{"formula": "Mn3Fe3GaGe", "sg": "P4mm", "xc": "DFT (PBEsol)", "density of states within about 0.2 eV of the Fermi level [states/eV per atom]": 0.716, "spin polarisation near the Fermi level [%]": 23.71, "largest spin moment on one atom [μB]": 2.157}
{"formula": "AlCu", "sg": "R-3m", "case": "+1% uniaxial strain along [0001]", "xc": "DFT (PBE)", "mean transverse strain [%]": -0.242}
{"formula": "titanium monoselenide", "sg": "P6_3/mmc", "xc": "DFT-LDA", "density of states within about 0.2 eV of the Fermi level [states/eV per atom]": 0.590}
{"formula": "ordered In0.5Ga0.25Al0.25As", "sg": "Pmm2", "xc": "DFT (PBEsol)", "formation energy [eV per atom]": -0.3}
{"formula": "Heusler Ni2MnSn", "sg": "Fm-3m", "xc": "SevenNet-l3i5 (machine-learned potential)", "elastic constant C11 [GPa]": 129.6, "elastic constant C12 [GPa]": 136.6, "elastic constant C44 [GPa]": 69.19}
{"formula": "ordered Hf0.4Zr0.2Ti0.4S2", "case": "2D sheet, +1% in-plane uniaxial strain perpendicular to the shortest lattice vector", "xc": "revPBE", "remark": "doubtful", "electron effective mass [electron masses]": 0.53}
{"formula": "titanium orthosilicate", "sg": "F-43m", "case": "external pressure of 4 GPa", "xc": "DFT (PBEsol)", "volume [Å³ per atom]": 20}
{"formula": "ScRe6Ge6", "sg": "P6/mmm", "xc": "DFT-LDA", "lowest optical phonon at the zone centre (negative if imaginary) [cm⁻¹]": 43.19}
{"formula": "IrRh2Co3", "sg": "Cm", "xc": "DFT (PBEsol)", "shortest distance from Ir to its first shell of neighbours [Å]": 2.512, "longest distance from Ir to its first shell of neighbours [Å]": 2.651}
{"formula": "ordered Cd0.4Hg0.2Zn0.4S", "sg": "Cm", "case": "+0.5% uniaxial strain parallel to [010]", "xc": "Stillinger-Weber (force field)", "volume [Å³ per atom]": 23}
{"formula": "RuNi", "sg": "P4/mmm", "case": "lattice parameters set to RuIr values", "xc": "SevenNet-l3i5 (machine-learned potential)", "remark": "without LO-TO splitting", "highest zone-center phonon [cm⁻¹]": 101}
{"formula": "Ru5Co", "sg": "P-3m1", "case": "(0001) biaxial strain, ε = +3%", "xc": "MACE-MPA-0 (machine-learned potential)", "energy relative to the unstrained cell [meV/atom]": 46.10, "mean in-plane stress, positive in tension [GPa]": 16.90}
{"formula": "Sn2ZrTiO6", "sg": "Amm2", "case": "+0.75% biaxial strain in the (001) plane", "xc": "r2SCAN meta-GGA", "volume [Å³ per atom]": 14}
{"formula": "TiSi2O6", "sg": "C222", "case": "(001) biaxial strain, ε = -1.5%", "xc": "DFT (PBEsol)", "hole mass (harmonic mean over directions) [m_e]": 1.987, "energy relative to the unstrained cell [meV/atom]": 2.666, "mean in-plane stress, positive in tension [GPa]": -1.615}
{"formula": "ordered Ta0.5Nb0.5SbO5", "sg": "Pm", "xc": "DFT (PBEsol)", "volume [Å³ per atom]": 14}
{"formula": "CuMo3", "sg": "R-3m", "case": "lattice parameters set to CuAl3 values", "xc": "DFT (PBE)", "computed band gap [eV]": 0.0}